r2SCAN+rVV10 gives Rb<sub>2</sub>ZrTe<sub>3</sub> (space group P2<sub>1</sub>/c, no. 14) an enthalpy of formation of -1.22 eV atom⁻¹.

r2SCAN+rVV10 gives tungsten sulfoselenide (space group Pnma, no. 62) an enthalpy of formation of -0.76 eV atom⁻¹.

DFT-r2SCAN predicts that Cd<sub>3</sub>PI<sub>3</sub> (space group Pm, no. 6) has an enthalpy of formation of -0.55 eV atom⁻¹.

DFT-r2SCAN predicts that AlTa2O6 (space group Cmmm) has an enthalpy of formation of -3.06 eV atom⁻¹.

DFT-HSE06 gives Tb<sub>2</sub>SnSe<sub>4</sub> (space group P2/m, no. 10) an enthalpy of formation of -1.61 eV atom⁻¹.

HSE06+D3 predicts that TiGeTe<sub>4</sub> (space group Cmc2<sub>1</sub>, no. 36) has an enthalpy of formation of -0.46 eV atom⁻¹.

r2SCAN+U predicts that sigma-Ni2P2O7 (space group P21/c) has an enthalpy of formation of -2.10 eV atom⁻¹.

r2SCAN+rVV10 gives CsTeSe<sub>3</sub> (space group P2<sub>1</sub>/c, no. 14) an enthalpy of formation of -0.57 eV atom⁻¹.